DFT results

| formula | case | theory | remark | isotropic ¹⁷O hyperfine coupling a [MHz] | axial ¹⁷O hyperfine coupling b (A∥ = a + 2b) [MHz] | quadrupole coupling eQVzz/h of ¹⁷O [MHz] | field-gradient asymmetry η | net spin on the atom (in its Voronoi cell) [electrons] | net s spin on the atom (in its PAW sphere) [electrons] |
|---|---|---|---|---|---|---|---|---|---|
| ferroelectric orthorhombic hafnium oxide | H<sub>i</sub>-Si<sub>Hf</sub> complex, charge 0, spin 1/2, about C1 symmetry, nucleus: O with 1 H at 1.00 Å and 3 Hf at 2.16 to 2.26 Å, 2.8 Å from the atom with the most spin | HSE | this charge is never the stable one; the electron may be partly the host's own | -66.2 | -15.7 | -5.41 | 0.30 | 0.087 | 0.008 |